Simulation summary

Task: estimate the rev-vdW-DF2 result for ordered InCl0.5I0.5 (Amm2, #38) (+1.5% uniaxial strain parallel to [010]) (remark: doubtful: the result may have an error that comes from the set-up or the analysis).
Answer: mean electron effective mass 0.26 m_e

Q: What does r2SCAN give for an isolated sheet of ordered MgBr1.5Cl0.5?
A: The mean electron effective mass is 0.37 m_e.

Q: What does RPBE give for TlYS2 (R-3m) (on the lattice of TlBiS2)?
A: The mean electron effective mass is 1.10 m_e.

Task: estimate the PBEsol result for ordered Mg0.125Cd0.375Zn0.5O (Pm, #6) (+2.25% uniaxial strain parallel to [001]) (remark: doubtful: the gap is so narrow that the bands may be inverted).
Answer: mean electron effective mass 0.09 m_e

Task: estimate the SCAN result for TiCaO3 (Amm2, #38).
Answer: mean electron effective mass 0.71 m_e

Q: What does LDA give for ordered Mg0.2Zn0.8S0.8Se0.2 (R3m, #160) (+1.5% strain along the [1-100] axis, no transverse cell relaxation)?
A: The mean electron effective mass is 0.16 m_e.

Q: What does PBE give for thortveitite-type Sc2Si2O7 (+1% (001) biaxial strain)?
A: The mean electron effective mass is 2.09 m_e.

Task: estimate the GFN1-xTB (tight binding) result for ordered Sn0.1Si0.4Ge0.5 (I-4, #82) (+1.6% uniaxial strain parallel to [001]).
Answer: mean electron effective mass 0.29 m_e

Q: What does PBEsol give for ZrAl2SrO6 (P4/mmm, #123) (at 4 gigapascals)?
A: The mean electron effective mass is 0.58 m_e.

Q: What does LDA give for ordered GaTe0.5Se0.25S0.25 (P3m1, #156) (remark: doubtful: the gap is so narrow that the bands may be inverted)?
A: The mean electron effective mass is 0.12 m_e.

Task: estimate the PBE result for ZrSiC2 (P63mc, #186) (-2.4% (0001) biaxial strain).
Answer: mean electron effective mass 0.45 m_e

Task: estimate the PBEsol+D3 result for ordered SnS0.5Se1.5 (C2/m, #12) (+2% biaxial (100) strain at constant perpendicular cell length) (remark: doubtful).
Answer: mean electron effective mass 0.09 m_e